Simulation summary

## reaction Ti(CH3)Cl3* → TiCl3* + CH3* on Al-terminated γ-TiAl(110) precovered with 6.6 C2H5 per nm², in-plane cell area 1.37 nm²
optB88-vdW//rev-vdW-DF2 results
remark: the same calculation in rev-vdW-DF2 missed its lab check on clean surfaces' barriers; the barrier may be far too high, as the path may not begin at the reactant's lowest pose; the surface itself rearranges; the layer rearranges into a higher form than its reference, and a lower one may exist; may include a further rebuilding of the surface
apparent activation energy relative to the gas-phase reactant: 2.58 eV

## the reaction Rh(CH2CHCHCH2)(Cp)* → Rh(cyclo[CCHCHCHCH])(CH2CHCHCH2)* + H* on Rh(111) precovered with 10.2 O per nm², 1.57 nm² cell
r2SCAN+rVV10//rev-vdW-DF2 results
remark: the same calculation in rev-vdW-DF2 missed its lab check on clean surfaces' barriers; only an estimate, as no saddle converged; the slab's lower magnetic state isn't used
apparent activation energy relative to the gas-phase reactant: -1.62 eV
difference in gas-referenced transition-state energy between the covered and clean surfaces (covered − clean): 1.13 eV

## dissociation of adsorbed Pt(CH3)2(CO)2 into adsorbed Pt(CH2)(CH3)(CO)2 and adsorbed H on the Si-terminated (011) surface of PtSi (b < a < c setting) precovered with 17.7 Pt per nm², in-plane cell area 1.58 nm²
RPBE//rev-vdW-DF2 results
remark: the surface itself rearranges; only an estimate, as no saddle converged
apparent activation energy relative to the gas-phase reactant: -0.19 eV

## SiH2Cl2(ads) → SiH2Cl(ads) + Cl(ads) over EtCp-precovered (1.9 per nm²) Ni/Si-terminated NiSi(111), in-plane cell area 1.54 nm²
optB88-vdW//rev-vdW-DF2 results
remark: the same calculation in rev-vdW-DF2 missed its lab check on clean surfaces' barriers; any barrier to entering the layer is left out; only an estimate, as no saddle converged
apparent activation energy relative to the gas-phase reactant: -0.38 eV

## transfer of one chlorine atom from Al(CH3)Cl2* to the surface, leaving Al(CH3)Cl*, on Al/Co-terminated CoAl(110) at an initial coverage of 13.2 Al* per nm², in-plane cell area 0.91 nm²
RPBE//rev-vdW-DF2 results
remark: the saddle has no imaginary mode on a rigid slab; a reactant or product has no intact minimum; further bonds break past the saddle
apparent activation energy relative to the gas-phase reactant: -0.81 eV

## the reaction AlH2(hfac)* → AlH(hfac)* + H* on Cu(111), hfac: hexafluoroacetylacetonate
RPBE//rev-vdW-DF2 results
remark: the saddle is mainly another motion than the bond's breaking; the top lies below the separated reactants or products
apparent activation energy relative to the gas-phase reactant: -0.39 eV

## the reaction Ru(C2H5)Cp(CO)2* → Ru(C2H5)(CO)2* + (Cp)* on Ru(10-15) precovered with 8.9 O per nm², 1.69 nm² cell
r2SCAN+rVV10//rev-vdW-DF2 results
remark: the same calculation in rev-vdW-DF2 missed its lab check on clean surfaces' barriers; the layer has a lower arrangement that the search missed; the layer rearranges into a higher form than its reference, and a lower one may exist; the search may have missed a lower arrangement of the layer; DFT didn't follow the whole path
apparent activation energy relative to the gas-phase reactant: -0.50 eV

## the reaction Ti(CH3)Cl3* → TiCl3* + CH3* on Si/Ti-terminated Ti5Si3(0001)
rev-vdW-DF2 results
remark: this method missed its lab check; a stray imaginary mode, so a lower structure may lie near; the program warned about an electronic state; it probably has a faster way to split
apparent activation energy relative to the gas-phase reactant: -2.66 eV

## dissociation of adsorbed SiH3N(CH3)2 into adsorbed N(CH3)2 and SiH3 on the Si-terminated (112) surface of tetragonal MoSi2 carrying 8.1 Cl atoms per nm², in-plane cell area 1.24 nm²
rev-vdW-DF2 results
remark: this method missed its lab check on clean surfaces' barriers; the layer has a lower arrangement that the search missed; the surface itself rearranges; the layer rearranges into a higher form than its reference, and a lower one may exist; may include a further rebuilding of the surface
apparent activation energy relative to the gas-phase reactant: 2.63 eV

## SiCl2SiCl3–Cl bond-breaking step Si2Cl6* → SiCl2SiCl3* + Cl* on Si-terminated NbSi2(10-12) with 3.9 CH3O nm⁻² preadsorbed, in-plane cell area 1.53 nm²
RPBE//rev-vdW-DF2 results
remark: the layer rearranges into a higher form than its reference, and a lower one may exist; any barrier to entering the layer is left out
apparent activation energy relative to the gas-phase reactant: 1.55 eV

## SiH2I2* → SiH2I* + I* over Si-terminated C54-TiSi2(111) in the presence of 5.9 I per nm², in-plane cell area 1.36 nm²
RPBE//rev-vdW-DF2 results
remark: the layer has a lower arrangement that the search missed; the surface itself rearranges
apparent activation energy relative to the gas-phase reactant: 2.62 eV

## Al(CH3)2Cl(ads) → Al(CH3)2(ads) + Cl(ads) over EtCp-precovered (3.0 per nm²) Al/Ni-terminated NiAl(110), in-plane cell area 1.64 nm²
RPBE//rev-vdW-DF2 results
remark: getting through the layer probably has a higher barrier
apparent activation energy relative to the gas-phase reactant: 1.49 eV

## the reaction MoBr4* → MoBr3* + Br* on Si-terminated Mo3Si(110) precovered with 7.4 Br per nm², 1.35 nm² cell
RPBE//rev-vdW-DF2 results
apparent activation energy relative to the gas-phase reactant: 4.95 eV

## reaction MoCp2Cl2* → MoCpCl2* + (Cp)* on Mo(110) precovered with 3.4 C2H5 per nm², in-plane cell area 1.75 nm²
optB88-vdW//rev-vdW-DF2 results
remark: the same calculation in rev-vdW-DF2 missed its lab check on clean surfaces' barriers; any barrier to entering the layer is left out; only an estimate, as no saddle converged
apparent activation energy relative to the gas-phase reactant: -1.59 eV

## elementary reaction SiHCl3* → SiHCl2* + Cl* on Si-terminated WSi2(112) (tetragonal phase) at a preadsorbed Si coverage of 14.5 nm⁻², in-plane cell area 1.24 nm²
RPBE//rev-vdW-DF2 results
remark: the search may have missed a lower arrangement of the layer; the saddle is mainly another motion than the bond's breaking
apparent activation energy relative to the gas-phase reactant: 0.85 eV

## the reaction Ir(Me-amd)(CO)2* → Ir(Me-amd)(CO)* + CO* on Ir(111) precovered with 7.4 Si per nm², 1.61 nm² cell, Me-amd: N,N'-dimethylacetamidinate
r2SCAN+rVV10//rev-vdW-DF2 results
remark: the same calculation in rev-vdW-DF2 missed its lab check on clean surfaces' barriers; the barrier may be far too high, as the path may not begin at the reactant's lowest pose
apparent activation energy relative to the gas-phase reactant: -1.72 eV

## AlCl3* dissociation to AlCl2* + Cl* on the (100) face of Al-terminated RuAl carrying 2.5 acetylacetonate per nm², 1.61 nm² cell, acac: acetylacetonate
RPBE//rev-vdW-DF2 results
remark: the saddle has no imaginary mode on a rigid slab; any barrier to entering the layer is left out
apparent activation energy relative to the gas-phase reactant: -0.37 eV

## reaction Cu(dmap)2* → Cu(CH3N(CH2)CH2CH(CH3)O)(dmap)* + H* on Al/Cu-terminated θ-CuAl2(101), dmap: 1-dimethylamino-2-propoxide
r2SCAN+rVV10//rev-vdW-DF2 results
remark: the same calculation in rev-vdW-DF2 missed its lab check; it probably has a faster way to split
apparent activation energy relative to the gas-phase reactant: -2.23 eV

## the reaction SiH2I2* → SiH2I* + I* on Si-terminated CoSi2(111) precovered with 3.4 acac per nm², 1.49 nm² cell, acac: acetylacetonate
r2SCAN+rVV10//rev-vdW-DF2 results
remark: the same calculation in rev-vdW-DF2 missed its lab check on clean surfaces' barriers; the layer has a lower arrangement that the search missed; the surface itself rearranges; counts from the reactant's rearranged layer; the top may be too high, as its layer is in a higher form than the reactant's; the barrier may be too low, as DFT didn't follow the whole path; a lower path may have been missed
apparent activation energy relative to the gas-phase reactant: 0.91 eV

## reaction AlH3(N(CH3)3)* → AlH2(N(CH3)3)* + H* on Al-terminated Al3Ta(110) precovered with 3.6 N(CH3)2 per nm², in-plane cell area 1.4 nm²
rev-vdW-DF2 results
remark: this method missed its lab check on clean surfaces' barriers; the layer rearranges into a higher form than its reference, and a lower one may exist; any barrier to entering the layer is left out; only an estimate, as no saddle converged; the top lies below the separated reactants or products
apparent activation energy relative to the gas-phase reactant: -0.60 eV

## surface reaction HCl(a) → Cl(a) + H(a) over Si-terminated TaSi2(10-12) precovered by Cl at 5.2 per nm², in-plane cell area 1.53 nm²
optB88-vdW//rev-vdW-DF2 results
remark: the same calculation in rev-vdW-DF2 missed its lab check on clean surfaces' barriers; any barrier to entering the layer is left out
apparent activation energy relative to the gas-phase reactant: -0.05 eV

## the reaction SiH2Cl2* → SiHCl2* + H* on Ru/Si-terminated CsCl-type RuSi(110) precovered with 7.2 Cl per nm², 0.97 nm² cell
r2SCAN+rVV10//rev-vdW-DF2 results
remark: the same calculation in rev-vdW-DF2 missed its lab check on clean surfaces' barriers; the surface itself rearranges
apparent activation energy relative to the gas-phase reactant: -0.20 eV
difference in gas-referenced transition-state energy between the covered and clean surfaces (covered − clean): 1.31 eV

## reaction Co(tmeda)Cl2* → Co(CH3N(CH3)CH2CHN(CH3)CH3)Cl2* + H* on Co(0001), tmeda: tetramethylethylenediamine
RPBE//rev-vdW-DF2 results
remark: the barrier may be far too high, as the path may not begin at the reactant's lowest pose; it probably has a faster way to split; further bonds break past the saddle
apparent activation energy relative to the gas-phase reactant: 2.60 eV